First-principles data

## Rh$_{2}$ScFe$_{3}$O$_{9}$ [P6$_{3}$/mcm]
r²SCAN+U results
energy gain ΔE of the lowest spin order identified, collinear or noncollinear, vs. the candidate's own order: 20.0 meV per magnetic atom
frozen-geometry noncollinear (NCL) energy gain: 22.2 meV per magnetic atom
angle between the closest noncollinear magnetic moments: 120 °
noncollinear stabilization energy relative to the most stable collinear configuration: 19.4 meV per magnetic atom
energy lowering from the most stable planar or collinear to a non-coplanar spin structure: 0.0 meV per magnetic atom
stabilisation of the most favourable collinear or non-collinear magnetic structure with respect to FM: 273 meV per magnetic atom

## BiAuCs$_{2}$ (001) surface [P4$_{2}$/m]
DFT (r2SCAN) results
E$_{surf}$: 0.12 J/m^2

## Bi4O5S [Pbcn]
r²SCAN+rVV10 results
heat of formation: -1.20 eV/atom

## hematite (Fe$_{2}$O$_{3}$), element: Fe
PBEsol+U+V results
average linear-response Hubbard U: 6.19 eV
linear-response inter-site V averaged over the ligands: 1.07 eV
d character of the VBM (PBEsol+U+V): 16 %

## Li2CuFeRh4O9 [P-6m2], transition: Néel
r²SCAN+U fit to orders results
θ$_{CW}$ (fit to energies of magnetic configurations): -1865 K

## Sn$_{4}$Ge (101) surface [Imma]
DFT (r2SCAN) results
work function: 4.56 eV

## Pt$_{5}$Ni$_{6}$ [P1]
DFT (r2SCAN) results
modulus of rigidity (G): 87 GPa
modulus of elasticity: 229 GPa

## MoBi$_{2}$O$_{5}$ [P$\bar{1}$]
r²SCAN+rVV10 results
magnetic moment per atom: 0.00 μ_B/atom